Crystal, Symmetry, System, Functional, Remark, Result
Ca2CrMoO6, P21/c, -, r2SCAN+U, -, highest magnetic moment on any atom 2.34 μ_B; magnetization 0.00 T; FM stabilisation energy against the most favourable competing order -31 meV per magnetic atom
KMn3O6, Cm, transition: Néel, r2SCAN+U fit to orders, -, Weiss constant from a fit to ordered spin states 36 K; spin-wave bandwidth from exchange constants fitted to magnetic orderings 29 meV; magnon speed from a fit to the energies of magnetic configurations 2.4 km/s
Cs2TeOF4, Cmcm, -, r2SCAN meta-GGA, -, bulk modulus B0 21 GPa
KCuNiF6, P4/nmm, -, r2SCAN meta-GGA, -, E_form -2.21 eV atom⁻¹
VOCl2, C2/c, -, r2SCAN+U+rVV10, -, magnetic moment 0.00 Bohr magnetons per atom
BaMnSn, P4/nmm, -, r2SCAN meta-GGA, -, shear modulus μ 23 GPa; Young's modulus of elasticity 56 GPa
Sc3Cl4, P21/m, -, r2SCAN meta-GGA, the magnetic order is undecided, highest magnetic moment on any atom 0.27 μ_B; magnetization 0.07 T; FM stabilisation energy against the most favourable competing order 0.0 meV per magnetic atom
Zr4Bi3, I-43d, -, r2SCAN meta-GGA, -, E_form -0.42 eV atom⁻¹